According to DFT-r2SCAN, hexagonal Pt3Ca2Si (P6_3/mmc) has a Bader partial charge averaged over Ca sites of 1.37 e, a Bader partial charge averaged over Pt sites of -1.07 e and a Bader partial charge averaged over Si sites of 0.47 e. At the DFT-r2SCAN level, tetragonal InNi4Ca2Ge3 (P-4m2) shows a Bader partial charge averaged over Ca sites of 1.41 e, a Bader partial charge averaged over Ni sites of -0.45 e, a Bader partial charge averaged over In sites of 0.18 e and a Bader partial charge averaged over Ge sites of -0.40 e. At the DFT-r2SCAN level, rhombohedral InCo4Ti3 (R-3m) shows a plasma frequency ωp of 2.33 eV, a root-mean-square Fermi velocity of 3.13 ×10⁵ m/s, an electrical resistivity times electron MFP of 30.1 ×10⁻¹⁶ Ω m², a plasma frequency along the direction where it is lowest of 2.26 eV, a largest principal value of ωp of 2.46 eV and a resistivity × MFP along the best axis of 27.0 ×10⁻¹⁶ Ω m². At the DFT-r2SCAN level, TiRhSn (P63/mmc) shows an electric field gradient (EFG) Vzz at tin nuclei of 14.0 ×10²¹ V/m² and a η of the EFG at Sn of 0.00. At the DFT-r2SCAN level, Rh4GeSi3 (Pm) shows an average volume per atom of 14.0 A^3/atom. At the DFT-r2SCAN level, hexagonal Mg6CaSr2 (P6/mmm) shows a Mg–Mg nearest-neighbor distance of 3.08 Å, a shortest Ca–Mg distance of 3.60 Å and a shortest Sr–Mg distance of 3.66 Å. At the r2SCAN+U level, hexagonal MnRaO3 (P6_3/mmc) shows an electron DOS effective mass of 1.8 m_0, an effective density of states for electrons at T = 300 K of 5.9e+19 per cm³, a CB1–CB2 separation within the CBM spin channel of 0.09 eV, a mh* of 4.5 m_0, a mh* (DOS) of 6.3 m_0 and an effective density of states at the valence band edge at 300 K of 4e+20 per cm³. At the r2SCAN+rVV10 level, trigonal ScLiPo2 (P-3m1) shows an electron DOS effective mass of 2.0 m_0, an effective density of states for electrons at T = 300 K of 7.2e+19 per cm³, a splitting between the lowest and second-lowest conduction bands of 1.17 eV, a mh* of 0.28 m_0, a mh* (DOS) of 1.0 m_0 and an effective density of states at the valence band edge at 300 K of 2.6e+19 per cm³. At the r2SCAN+rVV10 level, triclinic C26H24N2O4 (P-1) shows a n(C 2p) per atom summed over filled states of 2.8, a carbon 2p band centre (filled states only, valence band top at zero) of -4.33 eV, a n(H 1s) per atom summed over filled states of 0.7, a hydrogen 1s band centre (filled states only, valence band top at zero) of -5.34 eV, a n(O 2p) per atom summed over filled states of 4.7 and an oxygen 2p band centre (filled states only, valence band top at zero) of -3.07 eV. According to DFT-HSE06, rhombohedral CdTl3Rb3Br8 (R-3m) has a calculated minimum direct band gap of 4.27 eV, a calculated E_gap with SO coupling of 4.04 eV and a calculated Eg^dir (with SOC) of 4.04 eV. According to DFT-r2SCAN, orthorhombic AlCu4Ti (Cmmm) has an absolute value of eQV_zz/h at the aluminum nucleus of 3.15 MHz and a highest-frequency Al NQR line of 0.911 MHz. According to r2SCAN+rVV10, Tl3Bi2NpSe6 (C2/m) has an E_form of -0.79 eV per atom. According to r2SCAN shifted to the HSE06 gap, tetragonal LaLiSbH (P4/nmm) has a static refractive index n(0) of 3.70, an ε∞ of 13.7, a 589 nm refractive index of 4.28, a long-wavelength birefringence of 0.150, a birefringence at 589 nm of 0.657 and a photon energy at which the direct absorption coefficient reaches 1 μm⁻¹ of 1.12 eV. According to DFT-r2SCAN, trigonal MoW6V2 (P-3m1) has a calculated E_gap with SO coupling of 0.00 eV. At the r2SCAN+rVV10 level, Tl2BiSbSe4 (Imma) shows a density of electronic states at εF of 0.006 per eV per atom. According to DFT-r2SCAN, tetragonal Ni3CuSe4 (P-4m2) has a total magnetic moment per atom of 0.00 μ_B/atom.